DFT results

Q: What does r²SCAN give for LaBiIn$_2$O$_6$ (Imm2, no. 44)?
A: The volume is 14 Å³/atom.

Task: estimate the r2SCANh result for ordered AcLuTe$_{2.5}$S$_{0.5}$ (Cm, no. 8).
Answer: theoretical band gap 0.9 eV

Task: estimate the HSE06 result for BaTiV2O8 (P-3m1).
Answer: formation energy -2.9 eV/atom

Task: estimate the LAK result for BAlPSb (R3m, no. 160).
Answer: volume 20 Å³/atom

Task: estimate the PBEsol result for VRuIrGa (F$\bar{4}$3m, no. 216) (at 1.5 GPa).
Answer: lowest optical phonon at the zone centre (negative if imaginary) 180.8 cm⁻¹

Task: estimate the r²SCAN result for ScMn2Si2 (I4/mmm).
Answer: density of states within about 0.2 eV of the Fermi level 0.539 states/eV per atom, spin polarisation near the Fermi level -21.78 % and largest spin moment on one atom 2.441 μB

Q: What does PBEsol give for Sn$_6$SiO$_8$ (F$\bar{4}$3m, no. 216)?
A: The bulk modulus is 42 GPa.

Q: What does HSEsol give for Mg$_2$YSi$_2$ (P4/mmm, no. 123)?
A: The volume is 20 Å³/atom.

Q: What does r2SCAN50+SOC give for La$_2$Pd$_2$O$_5$ (P4$_2$/m, no. 84) (+1.5% shear strain between [001] and [110])?
A: The theoretical smallest direct gap is 6.660 eV.

Task: estimate the PBEsol result for InGaBAlP$_4$ (Pm, no. 6) (-2.4% uniaxial strain along [001]) (remark: without LO-TO splitting).
Answer: highest zone-center phonon frequency 647 cm-1

Q: What does r²SCAN give for ordered MgSn$_{0.5}$Ge$_{0.5}$N$_2$ (Pmn2$_1$, no. 31)?
A: The lattice constant a is 6.532 Å, the lattice constant b is 5.856 Å, the lattice constant c is 5.329 Å, the density is 4.822 g/cm³, the mean distance to the nearest neighbour is 1.939 Å and the shortest distance from Ge to its first shell of neighbours is 1.860 Å.

Task: estimate the HSE06 result for CaZn$_2$Bi$_2$ (C2/m, no. 12).
Answer: density of states within about 0.4 eV of the Fermi level 0.046 states/eV per atom